Formula; Space group; Case; Functional; Remark; Formation enthalpy [eV]
Sr2Ag4ZnAl3; P-4m2, #115; neutral aluminum monovacancy (5-fold site), supercell size: 40 atoms, reference: pure elements; MACE-MPA-0 (machine-learned potential); -; 0.76
Ga4Al3N5P2; Cm, #8; neutral gallium monovacancy (site 2 of 4), supercell size: 28 atoms, reference: pure elements; SOGGA; doubtful: it includes the strain energy of another functional's geometry; 5.91
BaCu2Al3; P6/mmm, #191; neutral aluminum self-interstitial, supercell size: 36 atoms, reference: pure elements; SG4; doubtful: it includes the strain energy of another functional's geometry; 1.50
In4PAs2Sb; P-42m; neutral As-on-P antisite, 32-atom cell, from the pure elements; DFT-LDA; doubtful: it includes the strain energy of another functional's geometry; -0.13
CaCu11Si; P-1; neutral H interstitial, 26-atom cell, from the pure elements; HSE06 hybrid DFT; doubtful: it includes the strain energy of another functional's geometry; 0.07
La3PdCu3; Imm2, #44; neutral copper antisite on the lanthanum site (12-fold site), supercell size: 35 atoms, reference: pure elements; r2SCAN+D3(BJ)-ATM; -; 3.10
Mg5In; Cmmm, #65; neutral indium antisite on the magnesium site (site 3 of 3), 36-atom cell, In-rich growth conditions; GAM; doubtful: it includes the strain energy of another functional's geometry; -0.11
Ga2AlBP4; P3m1, #156; neutral phosphorus antisite on the aluminum site, supercell size: 32 atoms, reference: pure elements; DFT-LDA; doubtful: it includes the strain energy of another functional's geometry; 2.40
Ga5AlP4Sb2; Pmm2, #25; neutral aluminum monovacancy, supercell size: 48 atoms, reference: pure elements; r2SCAN meta-GGA; doubtful; 4.60
RbScF2Cl2; P4/mmm, #123; neutral chlorine monovacancy, supercell size: 24 atoms, reference: pure elements; MACE-MPA-0+D3(BJ) (machine-learned potential); -; 3.90
Ca3Pd4Al4; I-42m; neutral Al-on-Pd antisite, 33-atom cell, from the pure elements; DFT (PBEsol); -; 1.43
Mo4SSe2Te5; P3m1, #156; neutral selenium monovacancy (site 2 of 2), supercell size: 36 atoms, reference: pure elements; rVV10; -; 3.14
Ge5C; P-3m1, #164; neutral germanium self-interstitial, 36-atom cell, Ge-rich growth conditions; r2SCAN meta-GGA; -; 1.27
Pb4S3Se; P2/m; neutral Se vacancy, 32-atom cell, from the pure elements; r2SCAN+rVV10; -; 2.42
Ti5Ru6Sb; Immm, #71; neutral ruthenium monovacancy (next to 6 Ru, 2 Sb and 6 Ti), supercell size: 24 atoms, reference: pure elements; r2SCAN+SOC; doubtful: it includes the strain energy of another functional's geometry; 1.40
K3ZrTa2O9; P-3m1, #164; neutral potassium monovacancy (site 2 of 2), supercell size: 45 atoms, reference: pure elements; MACE-MPA-0 (machine-learned potential); -; 4.67
G-phase Ti6Ni7Al16; -; neutral nickel antisite on the aluminum site (12-fold site), supercell size: 29 atoms, reference: pure elements; HSE06 hybrid DFT; doubtful: it includes the strain energy of another functional's geometry; 0.49
Cd2SSe; R3m, #160; neutral oxygen interstitial, supercell size: 48 atoms, reference: pure elements; TM; doubtful: it includes the strain energy of another functional's geometry; -0.13
Cd8S7Se; R3m, #160; neutral sulfur self-interstitial, supercell size: 48 atoms, reference: pure elements; HSE06 hybrid DFT; doubtful: it includes the strain energy of another functional's geometry; 1.93
Ga3Al2N4P; Cm, #8; neutral gallium monovacancy (site 3 of 3), supercell size: 30 atoms, reference: pure elements; HSE06 hybrid DFT; -; 2.83
TiCu3Al2; P63/mmc, #194; neutral titanium monovacancy, supercell size: 48 atoms, reference: pure elements; HSE06 hybrid DFT; doubtful: it includes the strain energy of another functional's geometry; 2.31
NaBeP; P63/mmc, #194; neutral sodium antisite on the beryllium site, supercell size: 54 atoms, reference: pure elements; PET-OMat-S (machine-learned potential); -; 2.36
TiMoSe3Te; P3m1, #156; neutral tellurium antisite on the selenium site (site 3 of 3), supercell size: 24 atoms, reference: pure elements; r2SCAN meta-GGA; doubtful: it includes the strain energy of another functional's geometry; 0.86
Heusler HfNi2Al; Fm-3m, #225; neutral aluminum monovacancy, supercell size: 32 atoms, reference: pure elements; HSE06 hybrid DFT; doubtful: it includes the strain energy of another functional's geometry; 3.34